surface reaction CH2CHCH(CH2)O(ads) + O(ads) → CH2CCH(CH2)O(ads) + OH(ads) on Rh(100) / RPBE//rev-vdW-DF2 (remark: not checked against measurements) / ΔE_rxn (species adsorbed separately) 0.16 eV